NiAs-type VP (P63/mmc) | DFT (r2SCAN) | field gradient Vzz (V): -2.49 ×10²¹ V/m² | field gradient's asymmetry (V): 0.49 | quadrupole coupling size (V): 3.13 MHz | highest NQR line (V): 0.654 MHz | field gradient Vzz (P): -0.91 ×10²¹ V/m² | field gradient's asymmetry (P): 0.88